Simulation summary

formula & symmetry & functional & density [g/cm³] & energy above competing phases [meV/atom] & cohesive energy [eV/atom] \\
\hline
magnesium dichromate & R-3, no. 148 & r2SCAN+rVV10 & 2.53 & 19 & 4.97 \\
NaZnCrO4(OH) & P212121 & r2SCAN+rVV10 & 3.67 & -24 & 4.38 \\